Simulation summary

optB88-vdW//rev-vdW-DF2 predicts that the splitting of surface-bound AlBr into adsorbed aluminum and bromine atoms on Mo(321) (remark: the same calculation in rev-vdW-DF2 missed its lab check) has an activation barrier from the adsorbed reactant of 0.06 eV and an energy of the transition state relative to the gas-phase reactant of -3.60 eV.